First-principles data

Formula  Symmetry  Case  Method  Remark  Result
HfTaSe2Te2  No. 12  2D sheet, 2 ML  r2SCAN+D3(BJ)-ATM  -  electron work function 4.51 eV
LaCoPdP2  No. 129  (110) slab, 8.2 Å thick film  HSE12  -  electron work function 4.12 eV
CaY6Se8  No. 225  V_Se^{0} (6-fold site), 60-atom cell, chemical potentials of the pure elements  vdW-DF-C09  doubtful: it includes the strain energy of another functional's geometry  defect formation enthalpy ΔHf 4.23 eV
HfTiSi  No. 189  (10-10) slab, 12.0 Å thick film  DFT (PBEsol)  -  electron work function 3.90 eV
Cu3Sn  No. 139  (100) slab, 9.6 Å thick film  r2SCAN+SOC  -  γ_surf 1.12 J/m²
In4GaAs2Sb3  No. 44  (100) slab, 6.7 Å thick film  mTASK  -  ionization energy 4.67 eV
Cu6Zn5Ge  No. 10  (001) slab, 12.7 Å thick film  HSE06 hybrid DFT  -  electron work function 4.65 eV
α-UB2C  -  (001) slab, 12.2 Å thick film  SG4  -  N(E) within ~0.2 eV of EF 1.159 states/eV per atom
Ga4NP3  No. 156  (11-20) slab, 5.5 Å thick film  DFT (PBEsol)  -  ionization energy 5.54 eV
Nb6WRh  No. 139  -  BEEF-vdW  -  N(E) within ~0.4 eV of EF 0.822 states/eV per atom
Ta2NbWRu2  No. 65  V_Ta^{0}, supercell of 24 atoms  rMS-RPBEl  -  N(E) within ~0.4 eV of EF 0.463 states/eV per atom
Y4BSe2S  Cmmm  -  PET-OMat-S (machine-learned potential)  -  Debye temperature ΘD from the average sound velocity 362.1 K